- Y2Ni2Sn, slab cut parallel to the (010) plane, approx. thickness 11 Å, Pd instead of the outermost Ni: DFT-HSE06 N(E) within ~0.2 eV of E_F 0.452 states/eV per atom
- Y2CoAl4Ge2 in I4/mmm, (101) surface, 8.0 Å film: vdW-DF-C09 N(E) within ~0.2 eV of E_F 0.616 states/eV per atom